HSE06 + spin-orbit coupling predicts that rhombohedral BiI₃ (R3̄, #148) has a thermopower S (undoped, T = 900 K) of -538 μV/K.

r2SCAN meta-GGA predicts that rhombohedral Ba₃CaPdO₆ (R3̄c, #167) has an energy above the ground-state hull of 0.0 meV/atom, an atomisation energy per atom of 5.12 eV atom⁻¹ and a calculated density of 6.13 g/cm3.